DFT results

crystal & space group & functional & remark & bulk over shear modulus & longitudinal sound speed [km/s] & transverse sound speed [km/s] & mean sound speed [km/s] & Debye temperature [K] & minimum lattice thermal conductivity [W/(m K)] \\
\hline
Ti3Cu2In3 & P-62m & r²SCAN & metallic, and in good metals electrons carry most of the heat & 1.71 & 5.17 & 2.96 & 3.29 & 379 & 0.92 \\
LaFeAl11 & C2/m & r²SCAN & metallic, and in good metals electrons carry most of the heat & 1.78 & 6.38 & 3.62 & 4.02 & 467 & 1.1 \\
BaNd2Ti3O10 & Cmcm & r²SCAN & - & 2.04 & 6.42 & 3.49 & 3.89 & 492 & 1.3 \\
LaY$_2$ScP$_4$ & P2/m, #10 & r²SCAN & metallic, and in good metals electrons carry most of the heat & 1.49 & 6.16 & 3.66 & 4.05 & 423 & 0.92 \\
Ba$_2$Pd$_3$In$_6$ & P$\bar{6}$2m, #189 & r²SCAN & metallic, and in good metals electrons carry most of the heat & 2.98 & 3.30 & 1.59 & 1.79 & 179 & 0.41 \\
Mn$_2$Zn$_6$Ga & Fmmm, #69 & r²SCAN & metallic, and in good metals electrons carry most of the heat & 1.94 & 4.50 & 2.49 & 2.77 & 341 & 0.90 \\
Ni$_2$CoTi$_3$(PO$_4$)$_6$ & P1, #1 & r²SCAN+U & - & 2.29 & 8.06 & 4.24 & 4.74 & 617 & 1.8 \\
Ti$_4$ZnGa$_{11}$ & P4mm, #99 & r²SCAN & metallic, and in good metals electrons carry most of the heat & 1.49 & 5.53 & 3.29 & 3.64 & 437 & 1.1 \\
SrIrTeO$_6$ & P312, #149 & r²SCAN & - & 2.29 & 5.06 & 2.66 & 2.97 & 365 & 0.98 \\
Ba$_4$Te$_3$ & R$\bar{3}$m, #166 & r²SCAN+rVV10 & metallic, and in good metals electrons carry most of the heat & 2.44 & 2.78 & 1.43 & 1.60 & 131 & 0.24 \\
Ag$_3$TaSe$_2$S$_2$ & Cmm2, #35 & r²SCAN+rVV10 & - & 2.44 & 2.68 & 1.38 & 1.54 & 151 & 0.33 \\
Nb$_2$RuZn$_3$ & P6$_3$/mmc, #194 & r²SCAN & metallic, and in good metals electrons carry most of the heat & 2.30 & 5.58 & 2.93 & 3.27 & 396 & 1.0 \\